Calculated properties

Task: estimate the r²SCAN molecular dynamics result for the recoil ejection of HCl from the surface of reconstructed amorphous Al2O3 with OH, plus 7.2 HCl per nm² (kick along the outward normal to the group HCl as a whole, which has no covalent bonds to the surface and whose Cl is outermost, 1.11 nm² cell at 0 K, one trajectory after a recoil of 0.3336 eV) (remark: may be off, as the trajectory didn't conserve energy well; a learned potential made the glass).
Answer: force pulling the HCl back (at 40.3 fs) 0.16 eV/Å, force pulling the HCl back (at 83.8 fs) 0.13 eV/Å, force pulling the HCl back (at 134.8 fs) 0.08 eV/Å, force pulling the HCl back (at 191.8 fs) 0.04 eV/Å and force pulling the HCl back (at 254.8 fs) 0.04 eV/Å